{"compound": "HfF4(100)", "system": "reaction Hf(OH)2* + 2 F* → Hf vacancy + HfF2(OH)2(g) at a top Hf atom (originally bonded to 6 F), 1.52 nm² cell", "method": "HSE06-D3(BJ)//r2SCAN+rVV10", "remark": "not checked against measurements", "desorption energy of the volatile etch product [eV]": 3.78}
{"compound": "(100) face of ZnCl2 in the δ phase", "system": "reaction Zn(OH)2* → Zn vacancy + Zn(OH)2(g) at a top Zn atom (originally bonded to 4 Cl), 1.82 nm² cell", "method": "r2SCAN+rVV10", "remark": "not checked against measurements; a state may be metastable", "desorption energy of the volatile etch product [eV]": 3.67}
{"compound": "fluorine-terminated m-HfO2(-111) with a F surface density of 18.3 nm⁻²", "system": "reaction Hf(C2H5)3* + F* → Hf vacancy + HfF(C2H5)3(g) at a top Hf atom (originally bonded to 6 F; already out on the surface, 6.3 Å from its lattice site), in a rebuilt form of the surface, 1.31 nm² cell", "method": "r2SCAN+rVV10", "remark": "not checked against measurements; the surface has many rebuilt forms, and lower ones may exist; the surface is metastable, as it has a lower form", "desorption energy of the volatile etch product [eV]": 2.53}
{"compound": "α-AlF3, (11-20) surface", "system": "reaction AlBr* + 2 F* → Al vacancy + AlF2Br(g) at a top Al atom (originally bonded to 5 F), 1.39 nm² cell", "method": "rev-vdW-DF2//r2SCAN+rVV10", "remark": "not checked against measurements", "desorption energy of the volatile etch product [eV]": 3.48}
{"compound": "CuCl (110) surface", "system": "reaction Cu(Me2amd)* → Cu vacancy + Cu(Me2amd)(g) (Me2amd = N,N'-dimethylacetamidinate) at a top Cu atom (originally bonded to 3 Cl), 1.60 nm² cell", "method": "ωB97M-V//r2SCAN+rVV10", "remark": "not checked against measurements; the whole slab distorted, so it may not be the real surface", "desorption energy of the volatile etch product [eV]": 3.49}
{"compound": "fluorinated bixbyite Y2O3(111), with 3.1 F per nm²", "system": "reaction YI2* + F* → Y vacancy + YFI2(g) at a top Y atom (originally bonded to 3 O and 3 F), 1.94 nm² cell", "method": "rev-vdW-DF2//r2SCAN+rVV10", "remark": "not checked against measurements; a state may be metastable", "desorption energy of the volatile etch product [eV]": 7.65}
{"compound": "CoCl2(10-14) with one added CoCl2 unit", "system": "reaction CoH* + Cl* → CoHCl(g) at the added Co atom (originally bonded to 4 Cl), 1.49 nm² cell", "method": "HSE06-D3(BJ)//r2SCAN+rVV10", "remark": "not checked against measurements; a structure isn't fully relaxed", "desorption energy of the volatile etch product [eV]": 1.58}
{"compound": "Cl-terminated m-HfO2(-111) (9.2 Cl nm⁻²)", "system": "reaction Hf(CH3COO)4* → Hf vacancy + Hf(CH3COO)4(g) at a top Hf atom (originally bonded to 4 O and 3 Cl), 1.31 nm² cell", "method": "r2SCAN+rVV10", "remark": "not checked against measurements; includes the strain of a crowded layer; may include a rearrangement of the surface", "desorption energy of the volatile etch product [eV]": 3.81}
{"compound": "CoF2(110)", "system": "reaction Co(hfac)* + F* → Co vacancy + CoF(hfac)(g) at a top Co atom (originally bonded to 5 F), 1.25 nm² cell", "method": "r2SCAN+rVV10", "remark": "not checked against measurements", "desorption energy of the volatile etch product [eV]": 4.53}
{"compound": "GaF3(01-12) surface at its five-coordinated site", "system": "reaction Ga(CF3COO)2* + F* → Ga vacancy + GaF(CF3COO)2(g) at a top Ga atom (originally bonded to 5 F), 2.01 nm² cell", "method": "HSE06-D3(BJ)//r2SCAN+rVV10", "remark": "not checked against measurements; a state may be metastable", "desorption energy of the volatile etch product [eV]": 4.73}
{"compound": "pristine β-Ga2O3(010)", "system": "reaction GaCl3(TMEDA)* + 3 H* (on O) → Ga vacancy holding 3 H + GaCl3(TMEDA)(g) (TMEDA = tetramethylethylenediamine) at a top Ga atom (originally bonded to 3 O), 1.37 nm² cell", "method": "rev-vdW-DF2//r2SCAN+rVV10", "remark": "not checked against measurements; a state may be metastable; the surface is metastable, as it has a lower form", "desorption energy of the volatile etch product [eV]": 3.01}
{"compound": "MnCl2(10-14)", "system": "reaction Mn(OCH3)* + Cl* → Mn vacancy + MnCl(OCH3)(g) at a top Mn atom (originally bonded to 5 Cl), 1.58 nm² cell", "method": "r2SCAN+rVV10", "remark": "not checked against measurements", "desorption energy of the volatile etch product [eV]": 3.20}